Computed values

With PBEsol+SOC, we obtain for tetragonal Pd-Ni-Bi compound Pd6NiBi (P4/mmm) (+2% uniaxial strain along [001]) a net spin moment of 0.16 μB/atom. Calculations on tetragonal zirconium iron gallium carbide (Zr2FeGaC) (P4/mmm) with PET-OMat-S (machine-learned potential) (remark: not the ground state) yield a cell volume per atom of 15.7 Å^3/atom.